butanal adsorbed on amorphous SiO2 with 4.1 F per nm², molecular adsorption, coverage 0.69 nm⁻² by RPBE-D3//r²SCAN+rVV10 (remark: not checked against measurements; one small patch, and a learned potential made the glass; the surface is metastable, as it has a lower form; at best metastable, as a reacted form is lower in r2SCAN+rVV10) -> E_ads (negative for stable adsorption) -0.51 eV